DFT results

Crystal & Symmetry & Method & E_form [eV atom⁻¹] \\
\hline
Ni7Pt5 & Cm & DFT (PBEsol) & -0.05 \\
Cu4ZrIn & F-43m & PET-OMAD-S (machine-learned potential) & -0.16 \\